Computed values

We ran r2SCAN on tetragonal magnesium copper oxide (Mg<sub>4</sub>CuO<sub>5</sub>) (I4/m, No. 87) and found that its DOS near E<sub>F</sub> (about ±0.4 eV) is 0.178 states/eV per atom, its spin polarization near the Fermi level is -95.74 % and its maximum local spin moment is 0.633 Bohr magnetons.

We ran optB88-vdW on L12 TiAl3 (Pm-3m) and found that its DOS near E<sub>F</sub> (about ±0.4 eV) is 0.549 states/eV per atom.